Calculated properties

Within r2SCAN shifted to the HSE06 gap+SOC, TlH2I (Pmmn) is found to have an E_onset (direct absorption, α = 1/μm) of 3.07 eV, a calculated onset energy in excess of the band gap Eg of 0.02 eV, an E_onset (direct absorption, α = 10/μm) of 3.18 eV, an α_dir(589 nm) of 0.00 per μm and a theoretical maximum power conversion efficiency of a 0.5 μm thick solar cell from direct absorption of 3.7 %.
CaCeInCl6 (P-31c) was studied in r2SCAN+U shifted to the HSE06 gap, where its E_onset (direct absorption, α = 1/μm) equals 5.29 eV, its calculated onset energy in excess of the band gap Eg equals 0.89 eV, its E_onset (direct absorption, α = 10/μm) equals 6.65 eV, its α_dir(589 nm) equals 0.00 per μm and its theoretical maximum power conversion efficiency of a 0.5 μm thick solar cell from direct absorption equals 0.0 %.
Within r2SCAN+rVV10 shifted to the HSE06 gap, monoclinic CsNCl (P2₁/c) is found to have an E_onset (direct absorption, α = 1/μm) of 5.46 eV, a calculated onset energy in excess of the band gap Eg of 0.07 eV, an E_onset (direct absorption, α = 10/μm) of 7.30 eV, an α_dir(589 nm) of 0.00 per μm and a theoretical maximum power conversion efficiency of a 0.5 μm thick solar cell from direct absorption of 0.0 %.
Within r2SCAN shifted to the HSE06 gap+SOC, artroeite (PbAl(OH)₂F₃) is found to have an E_onset (direct absorption, α = 1/μm) of 5.67 eV, a calculated onset energy in excess of the band gap Eg of 0.21 eV, an E_onset (direct absorption, α = 10/μm) of 5.93 eV, an α_dir(589 nm) of 0.00 per μm and a theoretical maximum power conversion efficiency of a 0.5 μm thick solar cell from direct absorption of 0.0 %.